Simulation summary

1. wurtzite CoO(0001) with 5.7 bridging OH per nm² (a model of cobalt's native oxide), reaction Ru(cymene)(chd) → Ru(cymene)* + chd (Ru(cymene)(chd) = (1,3-cyclohexadiene)(p-cymene)ruthenium), 1.40 nm² cell: rev-vdW-DF2//r2SCAN+rVV10 (remark: not checked against measurements; this method nearly closes the oxide's gap) energy of the adsorbed products relative to the separated reactants -0.19 eV
2. clean (0001) facet of Co, reaction Mo(PhEt)2 → C16H19Mo* + H* (by C-H scission; Mo(PhEt)2 = bis(ethylbenzene)molybdenum), simulation cell cross-section 1.47 nm²: RPBE//r2SCAN+rVV10 (remark: not checked against measurements; a structure isn't fully relaxed) reaction energy to the adsorbed products relative to the separated reactants (annealed surface) 0.99 eV